Within r2SCAN+rVV10, Br₇CsNa₂Pb₂ [#139] is found to have an in-plane (ab) electron effective mass of 0.23 m_0 and a conduction-band effective mass along c of 2.2 m_0.